Task: estimate the r²SCAN+rVV10 result for initially adsorbate-free monoclinic HfO2(001) (restructured, HBr uptake of 8.5 molecules nm⁻²) (1.05 nm² surface cell) (remark: a rebuilt layer, which a real surface needn't reach).
Answer: shift of the vacuum level from the unmodified surface (against the potential deep in the slab) 0.70 eV

Task: estimate the rev-vdW-DF2//r²SCAN+rVV10 result for Cl-terminated Si0.5Ge0.5(100)-(2×1) (one Cl per dimer atom) after adsorption of 19.6 O atoms/nm² (1.23 nm² surface cell) (remark: a rebuilt layer, which a real surface needn't reach; one random arrangement of the alloy; r2SCAN+rVV10 missed its lab check on level shifts).
Answer: shift of the vacuum level from the unmodified surface (against the potential deep in the slab) -0.46 eV

Task: estimate the rev-vdW-DF2//r²SCAN+rVV10 result for a rearranged form of fluorinated rutile TiO2(110), with terminal F and bridging F, after replacing 0.9 O per nm² by 2 F each (1.15 nm² surface cell) (remark: sensitive to the slab's thickness).
Answer: shift of the vacuum level from the unmodified surface (against the potential deep in the slab) 0.20 eV

Task: estimate the rev-vdW-DF2//r²SCAN+rVV10 result for β-Si3N4(0001) terminated by 6.0 NH2 and 6.0 NH per nm², after substitution of 6.0 NH2 per nm² by Cl (1.50 nm² surface cell).
Answer: shift of the vacuum level from the unmodified surface (against the potential deep in the slab) 2.17 eV

Q: What does RPBE//r²SCAN+rVV10 give for α-Al2O3(0001) (initially bare) at a coverage of 2.9 HCl/nm² (1.37 nm² surface cell)?
A: The shift of the vacuum level from the unmodified surface (against the potential deep in the slab) is 2.02 eV.

Task: estimate the rev-vdW-DF2//r²SCAN+rVV10 result for Si(100)-(2×1), with one H on each dimer atom, after adsorbing 0.8 HCl per nm² (1.18 nm² cell) (remark: a rebuilt layer, which a real surface needn't reach; r2SCAN+rVV10 missed its lab check on level shifts).
Answer: shift of the vacuum level from the unmodified surface (against the potential deep in the slab) 0.20 eV

Task: estimate the RPBE//r²SCAN+rVV10 result for the reconstructed clean β-Ga2O3(010) surface after adsorption of 2.9 H/nm² (1.37 nm² surface cell) (remark: a rebuilt layer, which a real surface needn't reach).
Answer: shift of the vacuum level from the unmodified surface (against the potential deep in the slab) -0.83 eV

Q: What does rev-vdW-DF2//r²SCAN+rVV10 give for the fluorinated (0001) surface of wurtzite ZnO (initial bridging F coverage 5.6 nm⁻²) at an adsorbed HF coverage of 3.7 nm⁻² (1.08 nm² surface cell) (remark: a rebuilt layer, which a real surface needn't reach; the polar slab has an unscreened field)?
A: The shift of the vacuum level from the unmodified surface (against the potential deep in the slab) is -0.99 eV.

Task: estimate the HSE06//r²SCAN+rVV10 result for initially bare AlN(10-10), after adsorbing 19.4 H per nm² (0.93 nm² cell) (remark: a rebuilt layer, which a real surface needn't reach).
Answer: shift of the vacuum level from the unmodified surface (against the potential deep in the slab) 1.31 eV